DFT results

* rhombohedral CdHgCs$_{4}$Te$_{2}$ in R-3m, rhombohedral, +2% (0001) biaxial strain, out-of-plane dimension fixed: PBE E$_{strain}$ 2.623 meV/atom, ⟨σ$_{∥}$⟩ (tension positive) 0.473 GPa
* trigonal Al$_{6}$Zr$_{3}$Hf$_{3}$C$_{10}$ in P-3m1, trigonal, uniaxial strain ε = -3% along [0001]: PET-OMAD-S (machine-learned potential) E$_{strain}$ 11.07 meV/atom, uniaxial stress σ (positive in tension) -10.16 GPa
* tetragonal InScN$_{2}$ in P4/mmm, tetragonal, uniaxial strain ε = -1% along [001]: PET-MAD-S 1.6 (machine-learned potential) E$_{strain}$ 0.994 meV/atom, uniaxial stress σ (positive in tension) -2.708 GPa
* tetragonal NiKPS$_{4}$ in P4$_{2}$/mnm, tetragonal, +3% (001) biaxial strain, out-of-plane dimension fixed: PBEsol E$_{strain}$ 8.681 meV/atom, ⟨σ$_{∥}$⟩ (tension positive) 1.823 GPa
* SnHfS$_{2}$Se$_{2}$, nanosheet, uniaxial strain ε$_{yy}$ = -1%, y in-plane and ⊥ shortest lattice vector: r²SCAN E$_{strain}$ 0.833 meV/atom, σ$_{2D}$ (uniaxial, tensile positive) -0.614 N/m
* trigonal GaInAs$_{2}$ in P3m1, trigonal, (0001) plane strained biaxially by -1.6%: GFN1-xTB (tight binding) E$_{strain}$ 4.289 meV/atom, ⟨σ$_{∥}$⟩ (tension positive) -1.734 GPa
* zinc-blende ZnSe in F-43m, +1% biaxial strain in the (001) plane: RPBE E$_{strain}$ 0.983 meV/atom, ⟨σ$_{∥}$⟩ (tension positive) 0.599 GPa
* galena (lead sulphide), +1.5% strain along [001], no Poisson relaxation: PBE E$_{strain}$ 2.265 meV/atom, uniaxial stress σ (positive in tension) 1.717 GPa
* WMoSe4 in Pmmn, -1.5% uniaxial strain along [001]: PET-OMAD-S+D3(BJ) (machine-learned potential) E$_{strain}$ 2.564 meV/atom, uniaxial stress σ (positive in tension) -2.893 GPa
* monoclinic Sn$_{6}$Cu$_{5}$Au in C2/m, monoclinic, +3% (010) biaxial strain, out-of-plane dimension fixed: PET-OMat-S (machine-learned potential) E$_{strain}$ 17.55 meV/atom, ⟨σ$_{∥}$⟩ (tension positive) 4.320 GPa
* rhombohedral TaLaBa$_{2}$O$_{6}$ in R-3, rhombohedral, (0001) plane strained biaxially by +1.5%: PBE E$_{strain}$ 4.761 meV/atom, ⟨σ$_{∥}$⟩ (tension positive) 3.089 GPa
* TiFeO3 in R3c, -0.5% biaxial strain in the (0001) plane: MACE-MPA-0 (machine-learned potential) E$_{strain}$ 0.378 meV/atom, ⟨σ$_{∥}$⟩ (tension positive) -1.114 GPa
* CdZnCl4 in C2/m, +4.5% shear strain between [010] and [001]: PBEsol+D3(BJ) E$_{strain}$ 3.132 meV/atom, shear stress component 1.048 GPa
* trigonal Cd$_{2}$SSe in P3m1, trigonal, uniaxial strain ε = +3% along [0001]: PBE+D3(BJ) E$_{strain}$ 4.561 meV/atom, uniaxial stress σ (positive in tension) 1.901 GPa
* rhombohedral In$_{5}$P$_{3}$As$_{2}$ in R3m, rhombohedral, (0001) plane strained biaxially by -1.2%: PBEsol E$_{strain}$ 3.147 meV/atom, ⟨σ$_{∥}$⟩ (tension positive) -1.599 GPa
* trigonal Sn$_{5}$SiGe$_{6}$ in P3m1, trigonal, (11-20) plane strained biaxially by -2%: PBEsol (remark: doubtful) E$_{strain}$ 8.351 meV/atom
* rhombohedral ZnHgTe$_{2}$ in R3m, rhombohedral, applied [1-100]–[0001] shear of +3%: Stillinger-Weber (force field) E$_{strain}$ 1.233 meV/atom, shear stress component 0.430 GPa
* rhombohedral AlInO$_{3}$ in R3c, rhombohedral, +1.5% (0001) biaxial strain, out-of-plane dimension fixed: SevenNet-l3i5 (machine-learned potential) E$_{strain}$ 7.010 meV/atom, ⟨σ$_{∥}$⟩ (tension positive) 6.852 GPa
* rhombohedral ZnMg$_{4}$O$_{5}$ in R-3m, rhombohedral, uniaxial strain ε = -0.5% along [0001]: rigid-ion Morse (force field) E$_{strain}$ 0.189 meV/atom, uniaxial stress σ (positive in tension) -1.314 GPa
* rhombohedral SnMg$_{2}$SiO$_{6}$ in R3, rhombohedral, +3% (0001) biaxial strain, out-of-plane dimension fixed: r²SCAN E$_{strain}$ 26.61 meV/atom, ⟨σ$_{∥}$⟩ (tension positive) 13.53 GPa
* tetragonal Zn$_{2}$Na$_{2}$SiSe in P4mm, tetragonal, (001) plane strained biaxially by +1.5%: PBEsol E$_{strain}$ 2.037 meV/atom, ⟨σ$_{∥}$⟩ (tension positive) 1.241 GPa
* rhombohedral Nb$_{2}$Li$_{16}$N$_{8}$O in R-3, rhombohedral, (0001) plane strained biaxially by -0.8%: PET-OMat-S (machine-learned potential) E$_{strain}$ 0.623 meV/atom, ⟨σ$_{∥}$⟩ (tension positive) -1.285 GPa
* monoclinic GeSi$_{7}$ in Pm, monoclinic, applied [010]–[100] shear of +3%: GFN1-xTB (tight binding) E$_{strain}$ 2.089 meV/atom, shear stress component 0.998 GPa
* monoclinic SnGe$_{2}$Si$_{3}$N$_{8}$ in Pm, monoclinic, uniaxial strain ε = +1% along [001]: PBE E$_{strain}$ 0.838 meV/atom, uniaxial stress σ (positive in tension) 2.235 GPa
* Rb2NaAgTi2O6 in C2, +2.25% shear strain between [001] and [010]: PET-OMAD-S (machine-learned potential) E$_{strain}$ 0.251 meV/atom, shear stress component 0.509 GPa
* rhombohedral Ga$_{2}$In$_{2}$P$_{3}$As in R3m, rhombohedral, +3% strain along [0001], no Poisson relaxation: GFN1-xTB (tight binding) E$_{strain}$ 8.568 meV/atom, uniaxial stress σ (positive in tension) 3.680 GPa
* Na2Bi2S3Se in Imm2, +1.6% uniaxial strain along [001]: LDA E$_{strain}$ 1.419 meV/atom, uniaxial stress σ (positive in tension) 1.162 GPa
* WSSe, nanosheet, both in-plane lattice constants changed by +2%: PBEsol E$_{strain}$ 12.10 meV/atom, mean in-plane stress (σ$_{xx}$ + σ$_{yy}$)/2 (negative in compression) 3.126 N/m
* rhombohedral Sc$_{2}$O$_{3}$ (scandium(III) oxide) in R-3c, rhombohedral, uniaxial strain ε = -3% along [1-100]: PET-OMat-S (machine-learned potential) E$_{strain}$ 7.401 meV/atom, uniaxial stress σ (positive in tension) -6.568 GPa
* hexagonal Ga$_{2}$Y in P6/mmm, hexagonal, uniaxial strain ε = -3% along [0001]: r²SCAN (remark: doubtful: two programs disagree under PBEsol) E$_{strain}$ 7.713 meV/atom, uniaxial stress σ (positive in tension) -3.642 GPa
* rhombohedral AlGa$_{2}$InSb$_{4}$ in R3m, rhombohedral, uniaxial strain ε = +3% along [0001]: r²SCAN E$_{strain}$ 7.807 meV/atom, uniaxial stress σ (positive in tension) 2.715 GPa
* hexagonal MoWS$_{2}$Se$_{2}$ in P-6m2, hexagonal, (0001) plane strained biaxially by -1.2%: GFN1-xTB (tight binding) (remark: doubtful: it relaxed to a cell whose proportions differ from the given one's by over 8%) E$_{strain}$ 3.140 meV/atom, ⟨σ$_{∥}$⟩ (tension positive) -2.389 GPa